Computed values

Task: estimate the r²SCAN+rVV10 result for CsGaAl2Cl8 (R-3, No. 148).
Answer: volume 28.9 Å³/atom

Task: estimate the r2SCAN meta-GGA result for AcZnAl3 (I4mm, No. 107).
Answer: colour CIELAB (L*) 82, colour CIELAB (a*) 0.00, colour CIELAB (b*) -2 and colour CIELAB (C*) 2